DFT results

Q: What does r²SCAN give for Hf$_3$PtN (Cmcm)?
A: The enthalpy of formation is -1.4 eV/atom.

Q: What does r²SCAN+rVV10 give for aubertite (CuAl(SO$_4$)$_2$Cl·14H$_2$O)?
A: The E$_{hull}$ is 1 meV per atom, the cohesive energy (E$_{coh}$) is 3.85 eV/atom and the crystallographic density D$_x$ is 1.90 g/cm^3.
In the lab, it shows a density of 1.83 g/cm³ (aubertite, calculated from X-ray cell).

Task: estimate the r²SCAN result for SrPtZnSi$_2$ (I$\bar{4}$m2).
Answer: small-sphere absorption in water over the 400–700 nm range 14 μm²/μm³ and small-sphere absorption in water over the 700–1350 nm range 10 μm²/μm³

Q: What does r²SCAN+U give for Mo$_2$O$_2$(PO$_4$)(P$_2$O$_7$) (P$\bar{1}$)?
A: The elastic constant C$_{44}$ is 29.0 GPa, the elastic constant C$_{55}$ is 31.9 GPa, the elastic constant C$_{66}$ is 14.4 GPa, the elastic constant C$_{14}$ is 15.5 GPa, the elastic constant C$_{15}$ is 7.1 GPa and the elastic constant C$_{16}$ is -0.1 GPa.

Task: estimate the r²SCAN result for Ce$_2$PdSi$_3$ (P6/mmm).
Answer: mean Bader atomic volume of cerium 21.1 Å3, mean Bader atomic volume of palladium 22.9 Å3 and mean Bader atomic volume of silicon 20.3 Å3

Task: estimate the r²SCAN+rVV10 result for In$_5$Sn$_2$Bi$_4$ (P2/m).
Answer: interband contribution to ε$_2$ at 0.5 eV 117, interband contribution to ε$_2$ at 0.75 eV 93, interband contribution to ε$_2$ at 1 eV 71, interband contribution to ε$_2$ at 1.25 eV 53, interband contribution to ε$_2$ at 1.5 eV 44 and interband contribution to ε$_2$ at 2 eV 27

Q: What does HSE give for CoGeTeO$_6$ (P$\bar{3}$1c)?
A: The largest absolute integrated magnetization in any Co atomic sphere is 2.69 Bohr magnetons.

Q: What does r²SCAN give for LaTiIr$_2$Ga (I$\bar{4}$m2)?
A: The rigidity modulus is 19.3 GPa, the Young's modulus E is 55.4 GPa, the transverse contraction ratio is 0.44, the crystallographic density D$_x$ is 11 g/cm^3, the bulk modulus under hydrostatic loading is 142 GPa and the universal anisotropy index (5G_V/G$_R$ + K$_V$/K$_R$ − 6) is 1.1.

Task: estimate the r²SCAN result for CaPt$_3$AuB (P6/mmm) (remark: metallic, and in good metals electrons carry most of the heat).
Answer: bulk-to-shear modulus ratio 2.73, longitudinal elastic wave velocity (v$_l$) 4.17 km s⁻¹, transverse elastic wave velocity v$_t$ 2.07 km s⁻¹, v$_m$ 2.32 km s⁻¹, Debye characteristic temperature 271 K and κ$_L$,min 0.71 W m-1 K-1

Q: What does r²SCAN+rVV10 give for InPS$_4$ (P$\bar{4}$2c)?
A: The first-neighbor distance r(P–S) is 2.07 Å and the first-neighbor distance r(In–S) is 2.48 Å.

Task: estimate the r²SCAN result for LaIr$_2$SnAs (P4/nmm).
Answer: mean net atomic charge of La from Bader analysis 1.65 e, mean net atomic charge of Ir from Bader analysis -1.00 e, mean net atomic charge of Sn from Bader analysis 0.47 e and mean net atomic charge of As from Bader analysis -0.13 e

Task: estimate the HSE result for CH$_2$CoO$_3$ (R$\bar{3}$).
Answer: computed minimum vertical gap between the valence and conduction bands 4.41 eV